HSE06 run on substitutional Pb on the Ga site in freestanding GaSe monolayer (remark: such sites, shapes and spins missed their lab check) finished: net spin magnetic moment (q = -1) = 0.0 μB, d_NN(Pb–Se), q = -1 = 2.87 angstrom, Bader charge of the Pb atom in charge state -1 = 0.72 e
PBEsol on r2SCAN geometries run on amorphous TiSi with one added Y atom, starting positions at the largest voids, after relaxation, mean over sites (remark: the same calculation in r2SCAN missed its lab check; a learned potential made the glass; single hops understate the barrier to diffusion) finished: min E_m (single hop) = 2.45 eV, E_sol at the saddle point of the easiest hop, referenced to bulk Y = 2.54 eV
HSE06 on r2SCAN geometries run on a-InGaZnO (In:Ga:Zn = 1:1:2), In atom (with a share of the trapped electrons; neighbours O at 2.10, 2.21, 2.22 and 2.64 Å; nearest metal Zn at 2.60 Å; 1.75 Å from the defect) at an O vacancy with one H 3.1 Å away (charge -1; as H on metal; the missing O was bonded to 2 Ga and 1 Zn; the metals nearest to the vacant site are In at 1.8 Å, Zn at 2.1 Å, Ga at 2.7 Å, In at 3.0 Å and Ga at 3.1 Å) (remark: such values missed their lab check, which had only other elements; a learned potential made the glass; it may ionize in a larger cell; metals trap two of the electrons, and in HSE06 such forms are almost never as stable as charge +1; the sign means little, as η is near 1) finished: indium-115 quadrupolar coupling C_Q = -331 MHz, EFG asymmetry parameter η = 0.93
PBEsol run on Ge (Fd-3m), ordered alloy with C on 1 of 16 Ge sites, neutral Ge15C cell of symmetry F-43m, in tension along [111], other stresses relaxed finished: true stress at 22.5% tensile strain = 10.4 GPa
r2SCAN run on GaN(0001), with three Cl for every four top Ga atoms, recoil ejection of Cl from the surface, kick along the outward normal to the Cl atom, which has 2 Cl-Ga bonds to the surface and lies 0.24 Å below the highest atom, 1.05 nm² cell at 0 K (remark: not checked against measurements) finished: energy to remove a neutral Cl atom to infinity without relaxation = 4.36 eV
HSE06 on r2SCAN geometries run on a-InGaZnO (In:Ga:Zn = 1:4:1), H atom (neighbours Zn at 1.72 Å (which has 4 O), Ga at 1.78 Å (4 O); nearest O at 2.57 and 2.66 Å) at an O vacancy holding two H (charge +2; as one H on metal and a hydroxyl; the missing O was bonded to 1 In, 1 Ga and 1 Zn; nearest metals Ga at 2.1 Å, Zn at 2.2 Å, In at 2.7 Å, Ga at 2.8 Å and Zn at 3.1 Å) (remark: such values missed their lab check, which had only other elements; a learned potential made the glass) finished: NQCC C_Q for ²H = 0.057 MHz, EFG asymmetry parameter η = 0.32
LAK + Landauer transport run on substitutional Mg on the Cu sublattice at the (211) twin boundary of θ-CuAl₂, 2.71 at/nm² of solute (remark: the same calculation in r2SCAN missed its lab check on pure metals' clean boundaries; may include another fault beside the boundary; a lower, rearranged form isn't counted; may not be converged) finished: change in specific resistance relative to the clean grain boundary = 0.067 fΩ m², RA product = 1.01 fΩ m², ⟨R⟩, average electron reflection probability = 48.6 %, Landauer conductance per unit area = 0.4790 ×10¹⁵ S/m²
HSE06 ΔSCF on r2SCAN+rVV10 geometries run on pristine bixbyite-type In₂O₃(111), Cl atom (in Cl2HSi; bonded to Si; Cl-Si 2.02 Å) of reacted SiHCl3 (split into Cl2HSi (on O) and Cl (on In)), adsorbed at a surface density of 0.56 × 10¹⁴ per cm² (remark: not checked against measurements; other products may be lower) finished: Cl 2p3/2 BE shift (reference: Cl attached to Si in SiHCl₃ vapor) = -0.94 eV
r2SCAN+rVV10 run on one Cs atom on free-standing monolayer 1H-MoSe2 with a vacancy of one Mo and three of its Se neighbours (cut from the upper face), where it lands from above (remark: this method missed its lab check) finished: atom height above the monolayer mid-plane = 3.50 angstrom
r2SCAN run on hexagonal AlV₂C (#194), Li diffusing interstitially (remark: a structure wasn't relaxed in its final electronic state) finished: Li magnetic moment at the saddle point = 0 μB, relaxation volume ΔV_rel at the transition state = 11.9 Å3, shortest Li-Al interatomic distance at the saddle point = 2.04 angstrom, shortest Li-V interatomic distance at the saddle point = 2.42 angstrom
r2SCAN on HSE06 geometries run on AlN, substitutional Ga on the Al site neighboring substitutional Mg on the Al site, Q = 0, S = 1/2, point group ~Cs finished: spin population summed over all Al atoms = -0.01 electrons, spin population summed over all Ga atoms = -0.01 electrons, spin population summed over all Mg atoms = 0.02 electrons, spin population summed over all N atoms = 0.99 electrons
HSE06 run on rutile MgF₂ (#136), substitutional Be on the Mg site finished: highest stable charge state = 1 e, lower limit of the stable charge states = 0.00 e
PBEsol on HSE06 geometries run on GaAs, substitutional Si on the As site neighboring substitutional Zn on the Ga site, charge -1, spin 1/2, about C3v symmetry, nucleus: As with 4 Ga at 2.45 to 2.46 Å, 8.05 Å from the atom with the most spin, mean of 3 alike finished: C_Q(⁷⁵As) = -3.80 MHz, integrated spin magnetization in the atom's Voronoi volume = 0.013 electrons
BEEF-vdW on rev-vdW-DF2 geometries run on clean (11̄02) facet of α-phase Al₂O₃, ordered monolayer of the thiol C18H38S (R-SH → RS* + H*, R = octadecyl, H* on a surface anion) (remark: not checked against measurements; a small difference, which magnifies errors) finished: ΔE per added molecule (2.74 → 4.11 molecules/nm², ΔE < 0 favorable) = -2.0 eV
ωB97M-V/C-PCM//B3LYP-D4 run on reaction in water in which HO₂⁻ retains its O–O bond while cleaving the Si–O bond of a Si(OSiH₃)(OH)F-OSiH₃ cluster used to model SiO₂, 3 additional explicit water molecules, 1 M etchant, associative mechanism (remark: this method missed its lab check) finished: free energy of the pre-reaction complex with respect to the isolated reactants at 25 °C = -32.3 kJ/mol, first transition-state free energy referenced to the reactants at infinite separation (silicon–oxygen bond formation, 25 °C) = 4.3 kJ/mol, ΔG(separated reactants → intermediate adduct) at 25 °C = -27.5 kJ/mol, relative free energy of TS2 at 25 °C (Si-O cleavage, separated reactants taken as zero) = 28.9 kJ/mol, Gibbs free energy change from the separated reactants to the product complex at 25 °C = -4.6 kJ/mol
RPBE//r2SCAN+rVV10 run on a-SiO₂ with 4.1 OH/nm², etch step (*O)2SiF(OH) + HF(g) + NH3(g) → (*O)2SiF2 + H2O(g) + NH3(g) (HF replacing OH, with NH3 as the proton's relay), initial bond lengths at one Si site: Si–F 1.59 Å, Si–O 1.59, 1.61, 1.63 Å, cell area 1.45 nm² (remark: not checked against measurements; a proton is already shared or passed in the adsorbed state; one patch of a glass that a learned potential made; one site of one small amorphous model; the reference surface relaxed to a lower form; the surface is metastable, as it has a lower form) finished: total binding energy of the two co-adsorbed molecules before reaction (negative if bound) = -0.74 eV